First-principles data

## orthorhombic dimanganese boride
r2SCAN meta-GGA results
states at the Fermi level: 0.22 per eV per atom

## MgPdTe in F-43m
r2SCAN meta-GGA results
sunlight absorbed by an opaque piece: 66 %
daylight through a 10 nm film: 45 %
mean interband ε2 from 800 to 2500 nm: 6.7

## K3LaTe2O9 in P6_3/mmc
r2SCAN meta-GGA results
electron effective mass: 0.65 electron masses

## NaLi2TlI4 in I-42m
r2SCAN+rVV10 results
nearest neighbours (Li–I): 2.79 Å
nearest neighbours (Na–I): 3.04 Å
nearest neighbours (Tl–I): 3.34 Å